1. Ca in Cu: r²SCAN slope of the stacking-fault energy -4.32 mJ/m² per at.%, stacking-fault energy of the pure metal 51.1 mJ/m², volume added per dissolved atom 14.2 Å³
2. dilute alloy of Ti in Cu: r²SCAN slope of the stacking-fault energy 0.781 mJ/m² per at.%, stacking-fault energy of the pure metal 51.1 mJ/m², volume added per dissolved atom 5.16 Å³